Calculated properties

Compound	Theory	Mo-N bond length in the transition state (breaking bond) [angstrom]	Modulus of the imaginary harmonic frequency of the transition structure on a rigid slab [cm⁻¹]	Total net Bader charge of the adsorbed species in the TS geometry [e]	ZPE correction to the forward barrier [eV]
elementary step MoO2(NH3)Cl2* → MoO2Cl2* + NH3* on the Mo/N termination of β-Mo2N(001)	rev-vdW-DF2	3.62	60	-1.56	-0.07